tetragonal Cu₃InSe₄(100) surface [I4̄2m], 5.6 Å thin film; GGA-PBEsol; calculated band gap: 0.54 eV